HSE06 predicts that Ba3P2O2S6 (P-3m1) has a calculated smallest valence-to-conduction band separation at the same k-point of 3.06 eV and a bandgap calculated with spin–orbit coupling (SOC) of 3.06 eV.
HSE06 predicts that Ge(SH)2S (Imm2) has a calculated smallest valence-to-conduction band separation at the same k-point of 2.42 eV and a bandgap calculated with spin–orbit coupling (SOC) of 2.32 eV.
HSE06 gives Na3AsSe4 (I-43m) a calculated smallest valence-to-conduction band separation at the same k-point of 1.43 eV and a bandgap calculated with spin–orbit coupling (SOC) of 1.38 eV.
HSE06 predicts that CuV3(PO4)6 (R3) has a calculated smallest valence-to-conduction band separation at the same k-point of 2.55 eV.
HSE06 gives KSrP (Pnma) a calculated smallest valence-to-conduction band separation at the same k-point of 2.28 eV and a bandgap calculated with spin–orbit coupling (SOC) of 2.28 eV.
HSE06 gives C22H18N2O4 (P-1) a calculated smallest valence-to-conduction band separation at the same k-point of 3.72 eV and a bandgap calculated with spin–orbit coupling (SOC) of 3.49 eV.
HSE06 gives RbTlNpSe3 (P21/m) a calculated smallest valence-to-conduction band separation at the same k-point of 1.81 eV.
HSE06 gives Mg2AuAlSe4 (I-42m) a calculated smallest valence-to-conduction band separation at the same k-point of 2.30 eV, a bandgap calculated with spin–orbit coupling (SOC) of 2.19 eV and a calculated direct gap Eg,dir with spin-orbit coupling included of 2.22 eV.